| formula | symmetry | case | method | remark | result |
|---|---|---|---|---|---|
| wurtzite AlN | P63mc | Mn on Al's site, charge +1, spin 3/2, about Cs symmetry | PBEsol on HSE06 geometries | - | net spin on all the Al atoms 0.13 electrons; net spin on all the Mn atoms 2.66 electrons; net spin on all the N atoms 0.21 electrons |
| corundum (Al2O3) | - | Zn–Si defect pair (Zn(Al)–Si(Al)), spin-1/2 center with charge -1 and roughly C1 symmetry | PBEsol on HSE06 geometries | this charge is never the stable one | net spin on all the Al atoms 0.06 electrons; net spin on all the O atoms 0.48 electrons; net spin on all the Si atoms 0.45 electrons; net spin on all the Zn atoms 0.01 electrons |